Formula; Space group; Method; Largest lasting moment of a d shell in the paramagnet [μB]; Largest instantaneous moment of a d shell [μB]; Mass enhancement of the quasiparticles
AgCo7Nb3Ti; R3m, no. 160; PBEsol+DMFT; 0.236; 1.773; 1.379